With r2SCAN + SOC + Boltzmann transport with a constant mean free path, we obtain for D0c AlPt3 (r2SCAN lattice parameters and atomic positions) (remark: the same calculation in r2SCAN missed its lab check; the lattice has imaginary phonons at 295 K in one or more functionals; the mean Hall coefficient's sign depends on the scattering that is assumed) an ordinary low-field Hall coefficient R_H for B ∥ a at 295 K (negative for electrons) of -1.02 ×10⁻¹⁰ m³/C, an initial slope dρ_H/dB of the ordinary Hall resistivity at 295 K for B ∥ c (negative if electron-like) of 0.997 ×10⁻¹⁰ m³/C and an ordinary R_H at 295 K (low-field limit, directional average, negative if electron-like) of -0.345 ×10⁻¹⁰ m³/C. With PBEsol + Boltzmann transport with a constant mean free path, we obtain for PRuTa [Pnma] (crystal structure from r2SCAN, cell edges b, a, c in order of increasing length) (remark: the same calculation in r2SCAN missed its lab check; a component's sign depends on the scattering that is assumed; so anisotropic that a polycrystal's value can lie far from the mean) an ordinary low-field Hall coefficient R_H for B ∥ a at 295 K (negative for electrons) of 11.3 ×10⁻¹⁰ m³/C, an ordinary Hall effect (OHE) coefficient in a weak b-axis magnetic field at 295 K (negative for electrons) of -4.40 ×10⁻¹⁰ m³/C, an initial slope dρ_H/dB of the ordinary Hall resistivity at 295 K for B ∥ c (negative if electron-like) of -7.90 ×10⁻¹⁰ m³/C and an ordinary R_H at 295 K (low-field limit, directional average, negative if electron-like) of -0.341 ×10⁻¹⁰ m³/C. With HSE06 + Boltzmann transport with a constant mean free path, we obtain for MnP-type PtSi (crystal structure from r2SCAN, cell edges b, a, c in order of increasing length) (remark: the same calculation in r2SCAN missed its lab check; the lattice has imaginary phonons at 295 K in one or more functionals; the mean Hall coefficient's sign depends on the scattering that is assumed) an ordinary low-field Hall coefficient R_H for B ∥ a at 295 K (negative for electrons) of 1.22 ×10⁻¹⁰ m³/C, an ordinary Hall effect (OHE) coefficient in a weak b-axis magnetic field at 295 K (negative for electrons) of -4.34 ×10⁻¹⁰ m³/C, an initial slope dρ_H/dB of the ordinary Hall resistivity at 295 K for B ∥ c (negative if electron-like) of 0.643 ×10⁻¹⁰ m³/C and an ordinary R_H at 295 K (low-field limit, directional average, negative if electron-like) of -0.825 ×10⁻¹⁰ m³/C. With r2SCAN + Boltzmann transport with a constant relaxation time, we obtain for PdGa5 [I4/mcm] (r2SCAN structure) (remark: this method missed its lab check on Hall coefficients for a constant mean free path; so anisotropic that a polycrystal's value can lie far from the mean) an ordinary low-field Hall coefficient R_H for B ∥ a at 295 K (negative for electrons) of 4.63 ×10⁻¹⁰ m³/C, an initial slope dρ_H/dB of the ordinary Hall resistivity at 295 K for B ∥ c (negative if electron-like) of 5.13 ×10⁻¹⁰ m³/C and an ordinary R_H at 295 K (low-field limit, directional average, negative if electron-like) of 4.80 ×10⁻¹⁰ m³/C. With RPBE + Boltzmann transport with electron-phonon scattering, we obtain for TlS [R-3m] (remark: the same calculation in r2SCAN missed its lab check on Hall coefficients for a constant mean free path; without dispersion, so weakly bound layers or chains may lie too far apart; it has a gap, or nearly one, in some functional, so may be no metal; so anisotropic that a polycrystal's value can lie far from the mean; may not be converged) an ordinary low-field Hall coefficient R_H for B ∥ a at 295 K (negative for electrons) of -718 ×10⁻¹⁰ m³/C, an initial slope dρ_H/dB of the ordinary Hall resistivity at 295 K for B ∥ c (negative if electron-like) of -1010 ×10⁻¹⁰ m³/C, an ordinary R_H at 295 K (low-field limit, directional average, negative if electron-like) of -814 ×10⁻¹⁰ m³/C and a phonon-limited Hall mobility at 295 K from direction-averaged transport coefficients of 180 cm²/Vs. With PBEsol + Boltzmann transport with a constant mean free path, we obtain for BaAlGeF [P4/nmm] (r2SCAN structure) (remark: the same calculation in r2SCAN missed its lab check; the mean Hall coefficient's sign depends on the scattering that is assumed; may not be converged; so anisotropic that a polycrystal's value can lie far from the mean; numerically unsure, as it hardly conducts in one direction) an ordinary low-field Hall coefficient R_H for B ∥ a at 295 K (negative for electrons) of -34.0 ×10⁻¹⁰ m³/C, an initial slope dρ_H/dB of the ordinary Hall resistivity at 295 K for B ∥ c (negative if electron-like) of 13.0 ×10⁻¹⁰ m³/C and an ordinary R_H at 295 K (low-field limit, directional average, negative if electron-like) of -18.4 ×10⁻¹⁰ m³/C. Calculations on Y3Ni7B2 [P63/mmc] (r2SCAN structure) with PBEsol + Boltzmann transport with a constant relaxation time (remark: the same calculation in r2SCAN missed its lab check on Hall coefficients for a constant mean free path) yield an ordinary low-field Hall coefficient R_H for B ∥ a at 295 K (negative for electrons) of -4.28 ×10⁻¹⁰ m³/C, an initial slope dρ_H/dB of the ordinary Hall resistivity at 295 K for B ∥ c (negative if electron-like) of -3.15 ×10⁻¹⁰ m³/C and an ordinary R_H at 295 K (low-field limit, directional average, negative if electron-like) of -3.90 ×10⁻¹⁰ m³/C. Calculations on CaTl3 [Pm-3m] (r2SCAN lattice parameters and atomic positions) with HSE06 + Boltzmann transport with a constant mean free path (remark: the same calculation in r2SCAN missed its lab check) yield a low-field Hall coefficient R_0 at T = 295 K of -1.44 ×10⁻¹⁰ m³/C. With HSE06 + Boltzmann transport with a constant relaxation time, we obtain for Ge6Rh7Sc4 [Im-3m] (r2SCAN lattice parameters and atomic positions) (remark: the same calculation in r2SCAN missed its lab check on Hall coefficients for a constant mean free path) a low-field Hall coefficient R_0 at T = 295 K of 0.792 ×10⁻¹⁰ m³/C. Calculations on CaP2Ru2 [I4/mmm] (r2SCAN lattice parameters and atomic positions) with r2SCAN + Boltzmann transport with a constant relaxation time (remark: this method missed its lab check on Hall coefficients for a constant mean free path) yield an ordinary low-field Hall coefficient R_H for B ∥ a at 295 K (negative for electrons) of 3.33 ×10⁻¹⁰ m³/C, an initial slope dρ_H/dB of the ordinary Hall resistivity at 295 K for B ∥ c (negative if electron-like) of -1.58 ×10⁻¹⁰ m³/C and an ordinary R_H at 295 K (low-field limit, directional average, negative if electron-like) of 1.69 ×10⁻¹⁰ m³/C. With r2SCAN + Boltzmann transport with a constant relaxation time, we obtain for GaRhY [Pnma] (crystal structure from r2SCAN, cell edges b, a, c in order of increasing length) (remark: this method missed its lab check on Hall coefficients for a constant mean free path; so anisotropic that a polycrystal's value can lie far from the mean) an ordinary low-field Hall coefficient R_H for B ∥ a at 295 K (negative for electrons) of 4.78 ×10⁻¹⁰ m³/C, an ordinary Hall effect (OHE) coefficient in a weak b-axis magnetic field at 295 K (negative for electrons) of -8.37 ×10⁻¹⁰ m³/C, an initial slope dρ_H/dB of the ordinary Hall resistivity at 295 K for B ∥ c (negative if electron-like) of 3.58 ×10⁻¹⁰ m³/C and an ordinary R_H at 295 K (low-field limit, directional average, negative if electron-like) of -0.003 ×10⁻¹⁰ m³/C. Calculations on L10 IrTi (r2SCAN lattice parameters and atomic positions) with LAK + Boltzmann transport with a constant mean free path (remark: the same calculation in r2SCAN missed its lab check; the lattice has imaginary phonons at 295 K in one or more functionals; the mean Hall coefficient's sign depends on the scattering that is assumed) yield an ordinary low-field Hall coefficient R_H for B ∥ a at 295 K (negative for electrons) of 0.249 ×10⁻¹⁰ m³/C, an initial slope dρ_H/dB of the ordinary Hall resistivity at 295 K for B ∥ c (negative if electron-like) of -1.84 ×10⁻¹⁰ m³/C and an ordinary R_H at 295 K (low-field limit, directional average, negative if electron-like) of -0.449 ×10⁻¹⁰ m³/C. With r2SCAN + Boltzmann transport with a constant relaxation time, we obtain for P2W [C2/m] (r2SCAN-relaxed structure, b < c < a) (remark: this method missed its lab check on Hall coefficients for a constant mean free path; a component's sign depends on the scattering that is assumed; so anisotropic that a polycrystal's value can lie far from the mean) an ordinary R_H at 295 K (low-field limit, directional average, negative if electron-like) of -6.34 ×10⁻¹⁰ m³/C. With RPBE + Boltzmann transport with electron-phonon scattering, we obtain for LiTl [Pm-3m] (remark: the same calculation in r2SCAN missed its lab check on Hall coefficients for a constant mean free path; may not be converged; the phonons aren't converged) a low-field Hall coefficient R_0 at T = 295 K of -0.060 ×10⁻¹⁰ m³/C and a lattice-scattering-limited Hall mobility at 295 K of 0.47 cm²/Vs. With PBEsol + Boltzmann transport with a constant relaxation time, we obtain for B12Hf [Fm-3m] (r2SCAN lattice parameters and atomic positions) (remark: the same calculation in r2SCAN missed its lab check on Hall coefficients for a constant mean free path) a low-field Hall coefficient R_0 at T = 295 K of -2.43 ×10⁻¹⁰ m³/C. Calculations on stannite Cu2GeTe4Zn (r2SCAN lattice parameters and atomic positions) with r2SCAN + Boltzmann transport with a constant mean free path (remark: this method missed its lab check; without dispersion, so weakly bound layers or chains may lie too far apart; its Fermi surface is small, so slight doping could change this greatly; it has a gap, or nearly one, in some functional, so may be no metal; a component's sign depends on the scattering that is assumed; the bands' parts of the mean Hall coefficient nearly cancel, so unequal scattering could change even its sign) yield an ordinary low-field Hall coefficient R_H for B ∥ a at 295 K (negative for electrons) of 75.8 ×10⁻¹⁰ m³/C, an initial slope dρ_H/dB of the ordinary Hall resistivity at 295 K for B ∥ c (negative if electron-like) of -291 ×10⁻¹⁰ m³/C and an ordinary R_H at 295 K (low-field limit, directional average, negative if electron-like) of -46.6 ×10⁻¹⁰ m³/C. With PBEsol + Boltzmann transport with a constant relaxation time, we obtain for NbSiAs [P4/nmm] (r2SCAN structure) (remark: the same calculation in r2SCAN missed its lab check on Hall coefficients for a constant mean free path; the mean Hall coefficient's sign depends on the scattering that is assumed) an ordinary low-field Hall coefficient R_H for B ∥ a at 295 K (negative for electrons) of -12.8 ×10⁻¹⁰ m³/C, an initial slope dρ_H/dB of the ordinary Hall resistivity at 295 K for B ∥ c (negative if electron-like) of -8.80 ×10⁻¹⁰ m³/C and an ordinary R_H at 295 K (low-field limit, directional average, negative if electron-like) of -11.4 ×10⁻¹⁰ m³/C. Calculations on SrNi2Al9 [P6/mmm] (r2SCAN structure) with LAK + Boltzmann transport with a constant mean free path (remark: the same calculation in r2SCAN missed its lab check; the mean Hall coefficient's sign depends on the scattering that is assumed) yield an ordinary low-field Hall coefficient R_H for B ∥ a at 295 K (negative for electrons) of -1.52 ×10⁻¹⁰ m³/C, an initial slope dρ_H/dB of the ordinary Hall resistivity at 295 K for B ∥ c (negative if electron-like) of -1.89 ×10⁻¹⁰ m³/C and an ordinary R_H at 295 K (low-field limit, directional average, negative if electron-like) of -1.64 ×10⁻¹⁰ m³/C. Calculations on NiAs-type BiNi with PBEsol + Boltzmann transport with electron-phonon scattering (remark: the same calculation in r2SCAN missed its lab check on Hall coefficients for a constant mean free path) yield an ordinary low-field Hall coefficient R_H for B ∥ a at 295 K (negative for electrons) of -0.723 ×10⁻¹⁰ m³/C, an initial slope dρ_H/dB of the ordinary Hall resistivity at 295 K for B ∥ c (negative if electron-like) of -1.53 ×10⁻¹⁰ m³/C, an ordinary R_H at 295 K (low-field limit, directional average, negative if electron-like) of -0.992 ×10⁻¹⁰ m³/C and a phonon-limited Hall mobility at 295 K from direction-averaged transport coefficients of 11 cm²/Vs. Calculations on Ba3Ge16Ir4 [I4/mmm] (r2SCAN lattice parameters and atomic positions) with HSE06 + Boltzmann transport with a constant mean free path (remark: the same calculation in r2SCAN missed its lab check; a component's sign depends on the scattering that is assumed) yield an ordinary low-field Hall coefficient R_H for B ∥ a at 295 K (negative for electrons) of 1.43 ×10⁻¹⁰ m³/C, an initial slope dρ_H/dB of the ordinary Hall resistivity at 295 K for B ∥ c (negative if electron-like) of -3.21 ×10⁻¹⁰ m³/C and an ordinary R_H at 295 K (low-field limit, directional average, negative if electron-like) of -0.117 ×10⁻¹⁰ m³/C. Calculations on Mg2Hg [Pnma] (r2SCAN structure, axes b < a < c) with LAK + Boltzmann transport with a constant mean free path (remark: the same calculation in r2SCAN missed its lab check; the mean Hall coefficient's sign depends on the scattering that is assumed) yield an ordinary low-field Hall coefficient R_H for B ∥ a at 295 K (negative for electrons) of 0.653 ×10⁻¹⁰ m³/C, an ordinary Hall effect (OHE) coefficient in a weak b-axis magnetic field at 295 K (negative for electrons) of -2.25 ×10⁻¹⁰ m³/C, an initial slope dρ_H/dB of the ordinary Hall resistivity at 295 K for B ∥ c (negative if electron-like) of 0.510 ×10⁻¹⁰ m³/C and an ordinary R_H at 295 K (low-field limit, directional average, negative if electron-like) of -0.362 ×10⁻¹⁰ m³/C. With r2SCAN + SOC + Boltzmann transport with a constant mean free path, we obtain for LuPd2Sn [Fm-3m] (r2SCAN structure) (remark: the same calculation in r2SCAN missed its lab check) a low-field Hall coefficient R_0 at T = 295 K of 3.45 ×10⁻¹⁰ m³/C. Calculations on CInZr2 MAX phase (r2SCAN lattice parameters and atomic positions) with PBEsol + Boltzmann transport with a constant relaxation time (remark: the same calculation in r2SCAN missed its lab check on Hall coefficients for a constant mean free path; the mean Hall coefficient's sign depends on the scattering that is assumed; so anisotropic that a polycrystal's value can lie far from the mean) yield an ordinary low-field Hall coefficient R_H for B ∥ a at 295 K (negative for electrons) of -1.83 ×10⁻¹⁰ m³/C, an initial slope dρ_H/dB of the ordinary Hall resistivity at 295 K for B ∥ c (negative if electron-like) of 2.81 ×10⁻¹⁰ m³/C and an ordinary R_H at 295 K (low-field limit, directional average, negative if electron-like) of -0.285 ×10⁻¹⁰ m³/C. Calculations on full-Heusler Ni2HfSn [Fm-3m] (r2SCAN structure) with r2SCAN + SOC + Boltzmann transport with a constant relaxation time (remark: the same calculation in r2SCAN missed its lab check on Hall coefficients for a constant mean free path) yield a low-field Hall coefficient R_0 at T = 295 K of 1.95 ×10⁻¹⁰ m³/C.